DFT (r2SCAN) gives a Zn atom (bonded to 4 O; 1.79 Å from the defect) at an O vacancy (charge +2; the missing O was bonded to 1 In, 1 Ga and 2 Zn; nearest metals Zn at 1.8 Å, Zn at 1.8 Å, Ga at 2.7 Å, In at 3.0 Å and Zn at 3.0 Å) in InGaZnO$_4$ quenched into the amorphous state at 3 K ps⁻¹ (remark: not checked against measurements; a learned potential made the glass; includes a lasting rearrangement of the glass; without the cell's charged background, about 0.2 eV higher per unit of positive charge; with the core hole its sign may differ) an initial-state Zn 1s binding-energy shift (relative to its element's mean in the defect-free film) of 0.51 eV and an initial-state Zn 1s binding-energy shift (relative to the same atom without the defect) of 0.38 eV.